Within RPBE on rescaled r²SCAN geometries, an unsupported (100) film with a thickness of 0.63 nm, made of cubic Mo (Im-3m) (4-atomic-layer-thick film) (remark: not checked against measurements) is found to have a per-atom excess energy E_exc vs. bulk (0 K) of 0.942 eV/atom and a surface excess energy based on nominal area at 0 K of 3.00 J/m^2.
Within DLPNO-CCSD(T)/CBS//B3LYP-D4 plus ωB97M-V/SMD solvation, the reaction H2O2 + Ge(OH)3(OGeF(OH)2) → GeF(OH)2(OOH) + Ge(OH)4 in aqueous solution (1 mol dm⁻³ in pure water, undissociated forms, no explicit solvent) (remark: checked against only a few measurements) is found to have a Gibbs free energy of reaction at 25 °C of 17.9 kJ/mol.
Within harmonic transition-state theory on r²SCAN+rVV10//rev-vdW-DF2, the elementary step *MoBr4 → *MoBr3 + *Br on tetragonal-phase MoSi2(110) with mixed Mo/Si termination (remark: the same calculation in rev-vdW-DF2 missed its lab check on barriers) is found to have a log10 of the forward rate constant in s⁻¹ at 200 °C of 7.9, a log10 of the forward rate constant in s⁻¹ at 300 °C of 9.0, a log10 of the forward rate constant in s⁻¹ at 400 °C of 9.7, a log10 of the reverse rate coefficient in s⁻¹ per surface site at 300 °C, for unit coverages of the reacting species of 13.1 and a log10 γ at 300 °C, γ = reaction probability per gas-surface collision of 0.0.
Within transition-state theory on ωB97M-V//r²SCAN+rVV10, the reaction N-H* + Hf(NMe2)4 → N-Hf(NMe2)3* + HNMe2 (Hf(NMe2)4 = tetrakis(dimethylamido)hafnium) on amorphous Si3N4 with 4.3 NH2 and 4.3 NH per nm² (1.16 nm² cell, gas at 10 Pa) (remark: r2SCAN+rVV10 missed its lab check on sticking probabilities; crowded by its periodic images; includes a surface proton's move; its edge-sharing tetrahedra may be unusually reactive; one patch of a glass that a learned potential made; the adsorbed molecule has a nearly broken bond; the slab has a lower form) is found to have a common logarithm of the net per-site reaction rate in s⁻¹ at 150 °C, competition from other reactions ignored of 3.9, a common logarithm of the net per-site reaction rate in s⁻¹ at 250 °C, competition from other reactions ignored of 2.6, a common logarithm of the net per-site reaction rate in s⁻¹ at 350 °C, competition from other reactions ignored of 1.1 and a common logarithm of the net per-site reaction rate in s⁻¹ at 450 °C, competition from other reactions ignored of 0.1.
the gas-phase dissociation Nb(NtBu)Cl⁻ → NbCl⁻ + NtBu was studied in ωB97M-V//ωB97X-D3(BJ) (remark: not checked against measurements; a ground state's spin is unsure), where its 0 K dissociation energy equals 5.70 eV.
Ru5/Rh(111) (lowest-energy flat-lying configuration) was studied in PBEsol, where its minimum intra-cluster Ru-Ru bond length equals 2.44 Å, its shortest bond length to surface Rh equals 2.49 Å, its Bader net charge on the supported cluster (positive = electron-deficient) equals 0.48 e, its sum of the Hirshfeld spin moments of the cluster atoms equals 0.0 μB and its E_adh, frozen free-cluster reference (positive = bound) equals 15.31 eV.
gaseous PtO⁻ (doublet, anion of: platinum monoxide) was studied in ωB97X-D3(BJ), where its zero-point energy equals 0.051 eV and its harmonic frequency equals 819 1/cm.
orthorhombic MoPt (Pmma) (r2SCAN cell and atomic positions, with c > a > b) was studied in r²SCAN with spin–orbit coupling, where its ρ₀λ product along a (constant mean free path approximation) equals 8.93 ×10⁻¹⁶ Ω m², its ρλ along the b axis at constant λ equals 7.67 ×10⁻¹⁶ Ω m², its ρ₀λ product along c (constant mean free path approximation) equals 20.0 ×10⁻¹⁶ Ω m² and its ρλ product (constant mean free path, from the direction-averaged conductivity) equals 10.3 ×10⁻¹⁶ Ω m².
the fcc copper (001) junction containing 7 oxygen atoms per square nanometre at the interface (bottom-to-top order, close-packed directions parallel) was studied in PBEsol + Landauer transport (remark: the same calculation in r2SCAN missed its lab check on sharp joins of pure metals; an idealized interface), where its areal resistance equals 0.833 fΩ m², its R̄ equals 48.1 % and its Landauer–Büttiker conductance per unit area equals 0.5776 ×10¹⁵ S/m².
Within LAK on r²SCAN geometries, an O atom (bonded to 1 In, 2 Ga and 1 Zn; 3.55 Å from the defect) at interstitial H (charge -1; as H on metal; nearest metals In at 1.8 Å, In at 2.0 Å, Ga at 2.8 Å, Zn at 3.3 Å and Zn at 3.4 Å) in amorphous In-Ga-Zn-O (In:Ga:Zn = 4:2:3) (remark: such values missed their lab check; a learned potential made the glass; usually not the lowest form at this charge; includes a lasting rearrangement of the glass) is found to have a ¹⁷O quadrupole coupling constant (C_Q) of 1.64 MHz.
hexagonal K2Ni12As7 (P-6) (crystal structure from r2SCAN) was studied in LAK + Boltzmann transport with a constant relaxation time (remark: the same calculation in r2SCAN missed its lab check on Hall coefficients for a constant mean free path; the mean Hall coefficient's sign depends on the scattering that is assumed; so anisotropic that a polycrystal's value can lie far from the mean), where its low-field Hall coefficient R0 for H ∥ a at T = 295 K equals -2.23 ×10⁻¹⁰ m³/C, its low-field ordinary Hall coefficient RH at 295 K for B ∥ c equals 6.18 ×10⁻¹⁰ m³/C and its 295 K ordinary Hall coeff. (low field, avg. over directions, − for electrons, + for holes) equals 0.574 ×10⁻¹⁰ m³/C.
An O atom (neighbours Ga at 1.82 Å (which has 4 O), Zn at 1.96 Å (4 O), In at 2.05 Å (5 O)) in underdense amorphous InGaZnO4 of density 5.53 g/cm³ (quenched structure 2, no defects) was studied in r²SCAN ΔSCF (remark: not checked against measurements; a learned potential made the glass), where its O 1s XPS binding energy shift vs. the mean over O atoms in the defect-free film equals 0.22 eV.
The reaction OH(surface) + HCl(g) → Cl(surface) + H2O(g) on hydroxylated monoclinic HfO2(001), with 7.6 bridging OH per nm², after replacing 7.6 OH per nm² by Cl (surface unit cell of 1.05 nm²) was studied in HSE06//r²SCAN+rVV10 (remark: not checked against measurements), where its mean reaction energy between zero coverage and this coverage equals 0.20 eV and its mean energy of reaction for raising the coverage from 5.7 per nm² to this value equals 0.57 eV.
Within PBE0-D3(BJ)/SMD//B3LYP-D4, HF attack on a Ge(OH)2F-SiH3 cluster representing SiGe with Ge–Si bond rupture in aqueous medium (1 M etchant, 3 more waters treated explicitly, associative channel) (remark: this method missed its lab check; ωB97M-V's barriers for Ge and SiGe are far above those from measured etch rates) is found to have an activation free energy at 25 °C (largest rise from the reactants or any earlier minimum) of 187.8 kJ/mol and a common logarithm of the transition-state theory (TST) rate per bond per second in 1 molar etchant at 25 °C of -20.1.
Within r²SCAN on r²SCAN+rVV10 geometries, an O atom (in C4H11O3Si; bonded to C and Si; accepting an H bond from O) of the adsorbed product of the step O-Si(OEt)3* + H2O → O-Si(OH)(OEt)2* + EtOH (earlier: Si(OEt)4 binds at O-H and loses OEt as EtOH) on OH-terminated amorphous SiO2 (4.1 OH nm⁻²) (adsorbate coverage of 0.69 per nm²) (remark: one small patch, and a learned potential made the glass; the surface is metastable, as it has a lower form; the product may have lower forms) is found to have a Bader charge on O in the ground state of -1.38 e, an O Bader charge (core-hole state, incl. hole charge) of -0.78 e and a Bader electrons gained by the adsorbate upon core-hole creation (overestimates the charge transfer) of 0.11.
the fifth intermediate in the aqueous cleavage of the Si-N bond of Si(NH2)3-N(SiH3)2 (a cluster model of silicon nitride) by HF with HCl (3 further explicit waters, etchant at 1 mol/L, its parts already together, associative path; at this point: adduct) was studied in B3LYP-D4/C-PCM, where its length of the Si–N bond to the leaving group equals 2.040 Å.
A Ga atom (bonded to 5 O; 3.82 Å from the defect) at an O vacancy (charge +2; the missing O was bonded to 3 In and 1 Zn; nearest metals In at 2.4 Å, In at 2.5 Å, In at 2.6 Å, Zn at 2.8 Å and In at 3.5 Å) in amorphous In-Ga-Zn oxide (In:Ga:Zn = 3:1:2) was studied in HSE06 on r²SCAN geometries (remark: such values missed their lab check; a learned potential made the glass), where its quadrupole interaction constant C_Q of the ⁷¹Ga nucleus equals -13.8 MHz.
Within r2SCAN, rhombohedral Li5Sn2 (R-3m) is found to have an a (hexagonal axes) of 4.715 Å and a c_hex of 19.700 Å.
Se on a lattice site in diamond cubic Si (+1 charge state with 1 unpaired e⁻, excluding scattering by free carriers) was studied in r²SCAN + T-matrix and Boltzmann transport (remark: this method missed its lab check on dopants that give free carriers; leaves out scattering by the defect's spin or reorientation), where its critical defect concentration for a 10% drop in κL at room temperature equals 3.6e+18 per cm³ and its critical defect concentration for a 50% drop in κL at room temperature equals 6.8e+19 per cm³.
P at the N position in alpha-GaN (charge +1, spin 1/2, about C1 symmetry, nucleus: N with 4 Ga at 1.93 to 1.97 Å, 3.2 Å from the atom with the most spin) was studied in DD-PBE0 on HSE06 geometries (remark: the sign means little, as η is near 1), where its ¹⁴N quadrupole coupling constant e²qQ/h equals 0.39 MHz.
gaseous YCl2(NEtMe)⁺ (doublet, rearranged, cation of: dichloro(ethylmethylamido)yttrium) was studied in ωB97X-D3(BJ), where its shortest Y–Cl interatomic distance equals 2.391 Å and its Y-N internuclear distance equals 2.337 Å.
A vacant Zn site complexed with Sn at the Zn position in B4 ZnO (charge +1, spin 1/2, about C1 symmetry, nucleus: O with 3 Zn at 2.00 to 2.01 Å, with the most spin) was studied in r²SCAN on HSE06 geometries, where its ¹⁷O quadrupolar coupling constant CQ equals -6.70 MHz and its Voronoi atomic spin population ρ equals 0.560 electrons.
Within r2SCAN, interstitial Cl in 4H-SiC (in the most stable geometry along its diffusion pathway) (remark: a rival form or path lies close; not checked against measurements) is found to have a relaxation volume of the defect with charge -1, electron chemical potential at the VBM of 19.5 Å3 and a relaxation volume in charge state -1 with the Fermi level at the conduction band minimum of 19.1 Å3.
Within r2SCAN, the bcc W(110) / 7 atomic planes of N-terminated rock-salt TiN(111) / hcp Ru(0001) junction (layers named in order from the bottom, domain matching 10:9:12 in surface cells, strain within 3.1%, close-packed rows offset in azimuth by 0° then 29° relative to the preceding layer) (remark: an idealized interface) is found to have a net sheet charge density of the lower W (Bader partitioning) of 10.4 e/nm², a net Bader charge per unit area of the TiN of -15.3 e/nm² and a net charge per unit area of the top Ru from Bader analysis of 5.0 e/nm².
Mo at the Σ7 STGB (boundary plane (21-30), tilt axis [0001]) in hcp Ru (substitutional solute on the Ru site, 3.28 atoms nm⁻²) was studied in r2SCAN, where its nearest-neighbor Mo-Ru distance (shortest) equals 2.64 Å, its Q_Bader of solute Mo equals 0.81 e and its solute-induced expansion normal to the boundary (relative to the clean boundary) equals 0.02 Å.
Within HSE06 ΔSCF on r²SCAN geometries, a vacant N site in sinoite (Si2N2O) (charge +1, atom: O with 2 Si at 1.60 to 1.65 Å, 2.6 Å from the defect) (remark: such values missed their lab check) is found to have a binding-energy shift of the O 1s photoemission peak from its position in the defect-free material of 0.94 eV.
single Ir atom on suspended graphene with a one-ring pore (six C atoms removed) and N substituted at its 6 rim sites was studied in rev-vdW-DF2 on r²SCAN+rVV10 geometries (remark: the same calculation in r2SCAN+rVV10 missed its lab check), where its maximum binding energy over all sites, relative to the free atom (positive = bound) equals 5.49 eV and its ΔE at the most stable site, relative to an adatom on the defect-free sheet equals -3.98 eV.
anatase TiO2 ((112) film at +1% biaxial strain, space group C2/c, the ideal anatase cell's axes a ≤ b) was studied in PBEsol (remark: not checked against measurements), where its lattice parameter a equals 3.775 Å, its lattice parameter b equals 3.775 Å, its c-axis length equals 9.609 Å, its V/Z equals 34.22 Å3 and its largest cell-angle deviation Δθ_max from 90° equals 1.0 degrees.
the reaction SiH3SiH2SiH2* → SiH2SiH2* + SiH3* on Si/Ti-terminated C54-TiSi2(131) (axes a < b < c) was studied in rev-vdW-DF2 (remark: the path may not begin at the reactant's pose), where its breaking Si–Si bond length in the transition state equals 2.75 Å, its magnitude of the imaginary vibrational wavenumber at the saddle point, slab kept rigid equals 174 1/cm, its Bader charge on the adsorbate in the transition state (net) equals -0.84 e and its ΔE_ZPE‡ for the forward reaction equals -0.02 eV.
An O atom (bonded to 4 In; 3.40 Å from the defect) at an O vacancy (charge 0; the missing O was bonded to 3 In; nearest metals In at 1.8 Å, In at 2.2 Å, In at 2.3 Å, In at 2.8 Å and Ga at 3.8 Å) in amorphous indium gallium oxide with an atomic In:Ga ratio of 3:1 was studied in HSE06 on r²SCAN geometries (remark: such values missed their lab check; a learned potential made the glass), where its ¹⁷O quadrupole coupling constant (C_Q) equals 2.15 MHz.
An O atom (bonded to 4 In at 2.15 to 2.41 Å) in non-crystalline In2O3 (quenched structure 2, no defects) was studied in r²SCAN with semicore states (remark: such values missed their lab check; a learned potential made the glass), where its ¹⁷O quadrupole coupling constant (C_Q) equals -1.85 MHz.
Within PBEsol, hydrogen atoms randomly occupying carbon lattice sites in cubic TaC (Fm-3m) (c = 2.9/100 per lattice site, or 6% relative to C sites only) is found to have a density of states at the Fermi level of 0.31 states/(eV atom).